{"compound": "Al1 Mg2 Zn2", "space_group": "P4/mbm", "system": "(100)-oriented surface, 9.9 Å thick layer", "method": "HSE", "near-Fermi-level density of states (DOS, window half-width ≈ 0.2 eV) [states/eV per atom]": 0.351}
{"compound": "Sc3AuAl2", "system": "(110) film, about 10 Å thick, with Zn for the outermost Al", "method": "r²SCAN", "near-Fermi-level density of states (DOS, window half-width ≈ 0.2 eV) [states/eV per atom]": 0.779}
{"compound": "Au2InSn", "system": "(11-20) film, about 8 Å thick (on the ordered crystal's own axes), with Ag for the outermost In", "method": "HSE03", "near-Fermi-level density of states (DOS, window half-width ≈ 0.2 eV) [states/eV per atom]": 0.328}
{"compound": "Ti5Co3Al2", "space_group": "P4/mmm", "method": "vdW-DF-C09", "near-Fermi-level density of states (DOS, window half-width ≈ 0.2 eV) [states/eV per atom]": 1.194, "spin polarization near the Fermi level [%]": -0.83, "max. atomic spin moment ms [μB]": 0.618}
{"compound": "Ga3 Ni1 Rh2", "space_group": "P4/mmm", "system": "(110)-oriented surface, 8.5 Å thick layer", "method": "HSE12+SOC", "near-Fermi-level density of states (DOS, window half-width ≈ 0.2 eV) [states/eV per atom]": 0.225}
{"compound": "Ga1 Mg1 Pd1", "space_group": "Pnma", "system": "(010)-oriented surface, 8.3 Å thick layer", "method": "r²SCAN+SOC", "remark": "doubtful", "near-Fermi-level density of states (DOS, window half-width ≈ 0.2 eV) [states/eV per atom]": 0.315}
{"compound": "Ag1 Ga1 La6", "space_group": "I4/mmm", "system": "(100)-oriented surface, 5.3 Å thick layer", "method": "r²SCAN", "near-Fermi-level density of states (DOS, window half-width ≈ 0.2 eV) [states/eV per atom]": 1.240}
{"compound": "Y2Ir3Ga", "space_group": "P63/mmc", "system": "(10-10) surface, 9.5 Å film", "method": "GGA-PBEsol", "near-Fermi-level density of states (DOS, window half-width ≈ 0.2 eV) [states/eV per atom]": 0.690}
{"compound": "Cr7 V1", "space_group": "I4/mmm", "system": "(100)-oriented surface, 8.0 Å thick layer", "method": "vdW-DF2", "near-Fermi-level density of states (DOS, window half-width ≈ 0.2 eV) [states/eV per atom]": 0.988}
{"compound": "Ca4 S3", "space_group": "R3̄m", "system": "(112̄0)-oriented surface, 9.9 Å thick layer", "method": "GGA-PBEsol", "near-Fermi-level density of states (DOS, window half-width ≈ 0.2 eV) [states/eV per atom]": 0.415}
{"compound": "Mn1 Ta1", "space_group": "Pm3̄m", "system": "(110)-oriented surface, 6.4 Å thick layer", "method": "r²SCAN+rVV10", "near-Fermi-level density of states (DOS, window half-width ≈ 0.2 eV) [states/eV per atom]": 0.740, "spin polarization near the Fermi level [%]": -37.74, "max. atomic spin moment ms [μB]": 2.709}
{"compound": "Al2 Au8 Mg1", "space_group": "C2/m", "system": "(110)-oriented surface, 7.7 Å thick layer", "method": "HSEsol", "remark": "doubtful", "near-Fermi-level density of states (DOS, window half-width ≈ 0.2 eV) [states/eV per atom]": 0.247}